Calculated properties

* amorphous InGaZnO4 (cooled at 3 K/ps), In atom (bonded to 5 O at 2.05 to 2.27 Å), defect-free, quenched sample 8: LAK on r2SCAN geometries (remark: such values missed their lab check, which had only other elements; a learned potential made the glass) quadrupole coupling C_Q of ¹¹⁵In 379 MHz